r2SCAN+rVV10 on rescaled PBEsol geometries gives the Ag solute atom at the (111) surface of Ni (nickel) (Fm-3m, no. 225) ((332) vicinal, no reconstruction, step B (close-packed, triangular microfacet), 11.3 Å terraces, Ag_ad on the terrace (fcc hollow), 1 Ag/7.3 Å of step) an atomic magnetic moment of silver of 0.0 μB.